Q: What does r2SCAN+rVV10//rev-vdW-DF2 give for Rh(CO) adsorbed on Rh(111) precovered with 7.9 O per nm² (1.01 nm² cell) (remark: the same calculation in rev-vdW-DF2 missed its lab check on clean surfaces; the layer rearranges into a higher form than its reference, and a lower one may exist; the search may have missed a lower arrangement of the layer; the slab's lower magnetic state isn't used)?
A: The ΔEf [Rh(s), CH4(g), H2O(g), H2(g) reference] is 3.36 eV and the adsorption energy difference from the bare surface (positive if weaker) is 1.14 eV.

Q: What does HISS give for interstitial F in amorphous InGaZnO4 of low density (4.75 g/cm³) (at a site where it rests at charge -1 as a fluoride ion, with F bonded to Ga at 2.06 Å, In at 2.18 Å, Fermi level at the conduction band minimum, against ½F2) (remark: a learned potential made the glass; not checked against measurements; one site in one model)?
A: The ΔEf (charge -1) is -3.85 eV.

Task: estimate the r2SCAN+rVV10//rev-vdW-DF2 result for Ru(cyclo[C(CH2CH3)CCHCHCH])(dmpd) adsorbed on Ru(10-15) (dmpd: 2,4-dimethylpentadienyl) (remark: the same calculation in rev-vdW-DF2 missed its lab check).
Answer: formation energy relative to Ru(s), CH4(g) and H2(g) 10.11 eV

Q: What does optB88-vdW//rev-vdW-DF2 give for cyclo-CCH(O)CCHCHCH_ads at the Mo(111) surface (remark: the same calculation in rev-vdW-DF2 missed its lab check)?
A: The formation energy referenced to gas-phase H2O, CH4 and H2 is 5.01 eV.

Q: What does optB88-vdW//rev-vdW-DF2 give for adsorbed NH on N/Ti-terminated TiN(100) (remark: the same calculation in rev-vdW-DF2 missed its lab check)?
A: The ΔE_form (ref. NH3(g) and H2(g)) is 0.45 eV.

Q: What does HSE06 give for O_i defect in amorphous In-Ga-Zn oxide, cation ratio In:Ga:Zn = 2:1:2 (at a site where it rests at charge 0 as a peroxide ion, with O bonded to Zn at 2.10 Å, In at 2.20 Å, In at 2.21 Å, and O bonded to In at 2.28 Å, In at 2.41 Å, In at 2.51 Å, Fermi level at the conduction band minimum, against ½O2) (remark: a learned potential made the glass; not checked against measurements, and a related check on crystals missed; a single hole may be bound too weakly; one site in one model)?
A: The ΔEf (charge -1) is 0.66 eV.

Task: estimate the HSE06 (relaxed in HSE06) result for O_i defect in amorphous In-Ga-Zn oxide, cation ratio In:Ga:Zn = 1:1:2 (at a site where it rests at charge 0 as a peroxide ion, with O bonded to Ga at 1.97 Å, Ga at 2.05 Å, and O bonded to Ga at 1.92 Å, Zn at 1.95 Å, Fermi level at the conduction band minimum, against ½O2) (remark: a learned potential made the glass; not checked against measurements, and a related check on crystals missed; one site in one model).
Answer: ΔEf (charge 0) 0.78 eV

Q: What does rev-vdW-DF2 give for H(ads) on Ir(111) with an existing CH3C coverage of 5.8 nm⁻² (supercell area of 1.03 nm²) (remark: this method missed its lab check on clean surfaces)?
A: The formation energy with H2(g) as the reference state is -0.42 eV and the adsorption energy difference from the bare surface (positive if weaker) is 0.08 eV.

Q: What does rev-vdW-DF2 give for SiClF2* on tetragonal MoSi2(110) (Mo/Si termination) (remark: this method missed its lab check)?
A: The ΔE_form (ref. HF(g), SiH4(g), HCl(g), H2(g)) is -4.70 eV.